Rh2WO6 [P42/mnm], gap: HSE06, wavelength: 334, period: 90, width: 27, height: 137 by Meep, on r2SCAN+U with the gap of HSE06 -> wire-grid extinction ratio (ER) at λ = 334 nm 25.8 dB, wire-grid transmission for the passed polarisation at 334 nm 66 %